Calculations on Sc5AlN6 in P31m with DFT-LDA (remark: doubtful: the cell and its end members may not have kept one structure) yield a ΔH_mix relative to AlN (P63mc) and ScN (P63mc) of 63.16 meV per atom.
Calculations on ScAlN2 in Cm with PET-OMAD-S (machine-learned potential) (remark: doubtful: the cell and its end members may not have kept one structure) yield a ΔH_mix relative to AlN (P63mc) and ScN (P63mc) of 111.7 meV per atom.